compound & space group & method & remark & result \\
\hline
Ru-Cu-Al compound RuCuAl₂ & Fm3̄m, #225 & r2SCAN & - & mean atomic volume 13.1 Å³ per atom \\
Mg₄GeSn & R3̄m, #166 & PET-OMAD-S (machine-learned potential) & without LO-TO splitting & maximum zone-center phonon frequency (no LO-TO splitting) 258 cm⁻¹ \\
Ag4InGa3Sb4 & Pm & PBEsol & - & electronic density of states near the Fermi level (within about 0.4 eV) 0.412 states/eV per atom \\
sodium thorium arsenide (Na₂ThAs₂) & P3̄m1, #164 & PBEsol & - & ΔH_f -0.81 eV per atom \\
RbAg₂H₂F & I4/mmm, #139 & r2SCAN & - & computed minimum direct band gap 1.623 eV \\
Mg-Pt-Sn compound MgPt₂Sn & I4/mmm, #139 & r2SCAN & without LO-TO splitting & maximum zone-center phonon frequency (no LO-TO splitting) 253 cm⁻¹ \\
CdPbTeO₆ & P312, #149 & LAK & - & computed E_g 1.14 eV \\
rubidium gold selenide (RbAuSe) & Cmcm, #63 & PBEsol & - & average electronic part of the relative permittivity 4.895; direction-averaged n(0) 2.212 \\
Ru-Ir-Ag compound RuIr₂Ag & P3m1, #156 & HSE06 & - & computed E_g 0.00 eV \\
BaBi2Se4 & R-3m & HSE06 & - & computed E_g 1.13 eV \\
rubidium lithium scandium arsenide (RbLi₂ScAs₂) & P3̄m1, #164 & SG4 & - & mean atomic volume 22.0 Å³ per atom \\
hafnium yttrium boride (HfYB₄) & Pmmm, #47 & HSE06 & - & bulk elastic modulus 211 GPa \\